Task: estimate the ωB97M-V/SMD//B3LYP-D4 result for the second intermediate in the aqueous cleavage of the Si-Sb bond of SiF3-SbH2 (a cluster model of antimony-doped silicon) by HF2⁻ (3 further explicit waters, etchant at 1 mol/L, associative path; at this point: adduct).
Answer: Si–Sb(leaving group) Wiberg bond index 0.68, intrinsic atomic orbital partial charge on the central silicon atom 1.78 e and IAO-derived partial atomic charge on the Sb being displaced -0.15 e